Calculated properties

## Ba1 Mn1 O8 V2 (space group C2/c)
r2SCAN+U results
density ρ: 3.98 g/cc
energy above the lowest-energy combination of other phases: -3 meV per atom